According to r²SCAN, Ba2IrNbO6 in Fm-3m has a volume per atom of 13 Å³ per atom.
According to r²SCAN, SrZn5 in P6/mmm has a magnetization M of 0.0 μ_B/atom.
According to r²SCAN, N4Sc3Zr in Cmmm has a magnetization M of 0.0 μ_B/atom.
According to r²SCAN, the AgGa7Gd8O24(011) surface in P21/c has a surface energy per unit area of 1.4 J m-2.
According to r²SCAN, Sc6Hf4C8Bi in P2/m (remark: the magnetic order is undecided) has a magnetization M of 0.0 μ_B/atom.
At the r²SCAN level, Mg2O4Pt in P4122 shows a calculated density of 6.60 g/cm3, a formation energy ΔEcp relative to the most competing phases of -30 meV atom⁻¹ and an energy of cohesion of 4.94 eV/atom.
According to r2SCAN+rVV10, B4KN4 in P-6m2 has a volume per atom of 18 Å³ per atom.
At the r²SCAN level, Ge6Hf2Nb4Sb5Te in P4mm shows a volume per atom of 20 Å³ per atom.